First-principles data

| Formula | Symmetry | Case | Theory | Remark | Result |
|---|---|---|---|---|---|
| ordered Si0.5Ge0.5 | R-3m | (0001)-plane biaxial strain: +1.5% | GFN1-xTB (tight binding) | - | energy relative to the unstrained cell 4.967 meV/atom; mean in-plane stress, positive in tension 2.236 GPa |
| Sn5Ge5Si6 | Cm | +0.75% biaxial strain in the (001) plane | PET-OMat-S (machine-learned potential) | - | energy relative to the unstrained cell 0.991 meV/atom; mean in-plane stress, positive in tension 0.799 GPa |
| TiMn5Sn2 | Amm2 | (100)-plane biaxial strain: -1.5% | PET-OMat-S (machine-learned potential) | - | energy relative to the unstrained cell 4.396 meV/atom; mean in-plane stress, positive in tension -3.358 GPa |
| rutile (titania) | - | (100)-plane biaxial strain: +1.2% | Buckingham (force field) | - | energy relative to the unstrained cell 2.760 meV/atom; mean in-plane stress, positive in tension 3.597 GPa |
| HfZrNbN3 | Imm2 | +2.25% (100) biaxial strain, out-of-plane dimension fixed | SevenNet-0 (machine-learned potential) | - | energy relative to the unstrained cell 22.57 meV/atom; mean in-plane stress, positive in tension 13.03 GPa |
| Hf3Zr2C5 | R-3m | +3.6% shear strain between [0001] and [1-100] | PET-OMat-S (machine-learned potential) | - | energy relative to the unstrained cell 9.081 meV/atom; shear stress 6.425 GPa |
| YSc2In3N6 | Cm | (001)-plane biaxial strain: +1.2% | PBE | - | energy relative to the unstrained cell 2.914 meV/atom; mean in-plane stress, positive in tension 2.933 GPa |
| Pb3S2Se | Immm | [100] axis strained by +1.5%, remaining dimensions unchanged | PET-MAD-S 1.6 (machine-learned potential) | - | energy relative to the unstrained cell 1.640 meV/atom; uniaxial stress, positive in tension 1.246 GPa |
| wurtzite indium(III) antimonide | - | (10-10)-plane biaxial strain: -1% | PET-MAD-S 1.6 (machine-learned potential) | - | energy relative to the unstrained cell 1.602 meV/atom; mean in-plane stress, positive in tension -0.781 GPa |
| Ni3GeSi | Cmcm | [001]–[100] shear strain: +4.5% | PET-OMat-S (machine-learned potential) | - | energy relative to the unstrained cell 7.941 meV/atom; shear stress 4.495 GPa |
| LaBi2 | Cmce | -2% biaxial strain in the (010) plane | PET-OMat-S (machine-learned potential) | - | energy relative to the unstrained cell 9.272 meV/atom; mean in-plane stress, positive in tension -2.245 GPa |
| silicon carbide | Pmm2 | +2.4% (010) biaxial strain, out-of-plane dimension fixed | r2SCAN | doubtful | energy relative to the unstrained cell 15.27 meV/atom |
| Cd3TeS2 | Cmc2_1 | [100] axis strained by +3.6%, remaining dimensions unchanged | LDA | - | energy relative to the unstrained cell 8.548 meV/atom; uniaxial stress, positive in tension 2.747 GPa |
| germanium monosulfide | - | 2D slab, strained +1% along both in-plane axes | PET-OMat-S (machine-learned potential) | - | energy relative to the unstrained cell 1.076 meV/atom; mean in-plane stress, positive in tension 0.408 N/m |
| cubic K2SiF6 | Fm-3m | +1% biaxial strain in the (001) plane | r2SCAN | - | energy relative to the unstrained cell 0.363 meV/atom; mean in-plane stress, positive in tension 0.389 GPa |
| MgTiGeO5 | Amm2 | (100)-plane biaxial strain: +1.5% | PBEsol | - | energy relative to the unstrained cell 5.305 meV/atom; mean in-plane stress, positive in tension 5.029 GPa |
| sarcopside-type Ni3P2O8 | - | [010] axis strained by +3%, remaining dimensions unchanged | PET-OMat-S (machine-learned potential) | - | energy relative to the unstrained cell 6.303 meV/atom; uniaxial stress, positive in tension 6.003 GPa |
| Mg4CuSe5 | I4/mmm | (001)-plane biaxial strain: +1.5% | PET-OMat-S (machine-learned potential) | - | energy relative to the unstrained cell 3.510 meV/atom; mean in-plane stress, positive in tension 1.796 GPa |
| Pb3SnSe4 | P4/mmm | [110] axis strained uniaxially by +0.8% | PBE | - | energy relative to the unstrained cell 0.621 meV/atom; uniaxial stress, positive in tension 0.853 GPa |
| ordered Sn0.2Si0.8C | P3m1 | (11-20)-plane biaxial strain: +0.5% | MACE-MPA-0+D3(BJ) (machine-learned potential) | - | energy relative to the unstrained cell 0.792 meV/atom; mean in-plane stress, positive in tension 2.203 GPa |
| Pb3Ti2SnO9 | Cm | [001] axis strained by -3%, remaining dimensions unchanged | MACE-MPA-0 (machine-learned potential) | - | energy relative to the unstrained cell 5.534 meV/atom; uniaxial stress, positive in tension -4.236 GPa |
| Al3P2As | P3m1 | [0001] axis strained uniaxially by -1% | PBE | - | energy relative to the unstrained cell 0.952 meV/atom; uniaxial stress, positive in tension -1.384 GPa |
| kesterite Cu2ZnSnSe4 | I-4 | -0.75% uniaxial strain along [001] | PET-OMAD-S (machine-learned potential) | - | energy relative to the unstrained cell 0.145 meV/atom; uniaxial stress, positive in tension -0.279 GPa |
| cubic SrTiO3 | Pm-3m | +2% biaxial strain in the (001) plane | LDA | - | energy relative to the unstrained cell 11.08 meV/atom; mean in-plane stress, positive in tension 7.715 GPa |